Formula & System & Method & Remark & E$_{TS}$ relative to the gas-phase reactant [eV] \\
\hline
reaction Al(Me-amd)(CH3)2* → Al(Me-amd)(CH3)* + CH3* on Ru(0001) & Me-amd: N,N'-dimethylacetamidinate & rev-vdW-DF2 & this method missed its lab check & -2.60 \\